Calculated properties

Formula	Symmetry	Case	Functional	Remark	Sb 3d core-level shift with respect to Sb_Si in the +1 charge state [eV]
diamond cubic silicon	Fd-3m	(Al(Si)–Sb(Si)) defect complex, charge 0, atom: Sb with 3 Si at 2.54 to 2.55 Å and 1 Al at 2.61 Å, part of the defect	HSE06 ΔSCF on r2SCAN geometries	such values missed their lab check, which had only other elements; one k-point can split like atoms by about 0.3 eV	-0.67